First-principles data

| crystal | symmetry | case | functional | wavenumber of the lowest-lying optical phonon at the Brillouin zone centre (negative if imaginary) [cm^-1] |
|---|---|---|---|---|
| orthorhombic In₃GaPSb₃ | Pmm2, orthorhombic | +2.25% biaxial (001) strain at constant perpendicular cell length | MACE-MPA-0 (machine-learned potential) | 43.61 |
| NbMoCN | P3m1 | - | MACE-MPA-0 (machine-learned potential) | 139.5 |